Simulation summary

1. rhombohedral CuAlSSe in R3m, (11-20) in-plane biaxial strain of -2.25%: PET-MAD-S 1.6 (machine-learned potential) volume 19.5 Å³ per atom
2. AlSb: r2SCAN+D3(BJ) energy relative to the I-4m2 structure -343.4 meV/atom